DFT results

HSE12s gives K₂SiS₃ (C2/m, No. 12) a calculated band gap Eg of 3.84 eV.
In the lab, unstrained NaSbO3 (ilmenite, R-3) shows a band gap of 3.6 eV. HSE06@PBE gives NaSbO3 (Cmcm) (-2% uniaxial strain along [010]) a calculated lowest direct band-gap energy E_dir of 2.674 eV.
mBEEF gives Ta₄ZnGaC₂ (P6̄m2, No. 187) (remark: doubtful: it includes the strain energy of another functional's geometry) a heat of formation of -0.45 eV/atom.
r²SCAN predicts that Hg₆S₅Se (P31m, No. 157) (using the Cd₆S₅Se cell parameters) has an average nearest-neighbour interatomic distance of 2.555 Å and an average of the 4 shortest interatomic distances from the Hg site of 2.567 Å.
DFT-LDA gives CaPb₂S₃ (I4/mmm, No. 139) a mean atomic volume of 24.4 Å^3/atom.
vdW-DF3-opt1 gives HfMnIrGe (F-43m) a Voigt–Reuss–Hill shear modulus of 71.73 GPa, a Young's modulus E in the Hill approximation of 193.8 GPa, an elastic stiffness constant C11 of 340.2 GPa, an elastic stiffness constant C12 of 155.7 GPa, an elastic stiffness constant C44 of 60.56 GPa and a Hill-averaged Poisson ratio of 0.351.
MACE-MPA-0 (machine-learned potential) gives TiCoNiAl (P4₂22, No. 93) a Voigt–Reuss–Hill shear modulus of 49.46 GPa, a Young's modulus E in the Hill approximation of 134.8 GPa, an elastic stiffness constant C11 of 188.8 GPa, an elastic stiffness constant C12 of 152.4 GPa, an elastic stiffness constant C13 of 147.8 GPa and an elastic stiffness constant C33 of 198.7 GPa.
TASK predicts that GaAl₄AsSb₄ (Imm2, No. 44) (under an applied pressure of 4 GPa) has a mh* (harmonic average over directions) of 0.232 m_e.
HSE predicts that BAl₃P₂As₂ (Cmm2, No. 35) has a mean atomic volume of 19.1 Å^3/atom.
DD-r²SCANH gives LaAsO4 (I41/amd) (on the lattice of LaVO4) a calculated lowest direct band-gap energy E_dir of 7.508 eV.
DFT-LDA predicts that IrTi4Al5 (P4/mmm) has a calculated band gap Eg of 0.00 eV.
r²SCAN gives Al₄N₂PAs (R3m, No. 160) ((112̄0) in-plane biaxial strain of +2.4%) an out-of-plane strain ε⊥ for the (112̄0) orientation of -1.455 %.
PET-OMat-S (machine-learned potential) predicts that TiNbAs (P4/nmm, No. 129) has a min. optical phonon freq. at Γ (imag. as negative) of 77.23 cm⁻¹.
HSE predicts that NiCuAl₂ (Cmme, No. 67) has a mean atomic volume of 12.6 Å^3/atom.
PET-OMat-S (machine-learned potential) predicts that ScVB₂O₆ (R3̄, No. 148) has a mean atomic volume of 9.9 Å^3/atom.
GGA-PBEsol gives ZnS (P3m1) (at 6 GPa) a min. optical phonon freq. at Γ (imag. as negative) of 12.49 cm⁻¹.
HSE predicts that Hg2MgZnSe4 (Aem2) has a heat of formation of -0.72 eV/atom.
GGA-PBEsol gives CoAg4Cu3 (P3m1) (+0.75% biaxial strain in the (10-10) plane) a magnetic moment of 0.21 μB/atom.
r²SCAN+rVV10 predicts that Ge₃Sc₂Se₃Te₃ (R3m, No. 160) has a heat of formation of -0.75 eV/atom.
GGA-PBEsol gives Fe7Sn (I4/mmm) a mean atomic volume of 12.0 Å^3/atom.
GGA-PBEsol predicts that Ca₂Cu₂ZnO₂S₂ (I4/mmm, No. 139) (+3% biaxial strain parallel to (100), zero out-of-plane strain) has a calculated lowest direct band-gap energy E_dir of 0.855 eV.
B3PW91 predicts that SiS₂ (P4₂/nmc, No. 137) has a calculated band gap Eg of 3.05 eV.
SCAN gives Co₄CuAg (P4/mmm, No. 123) a magnetic moment of 1.20 μB/atom.
TASK predicts that Zr₃Pt₄P₄ (I4̄2m, No. 121) has a conduction-band effective mass of 0.78 m_e.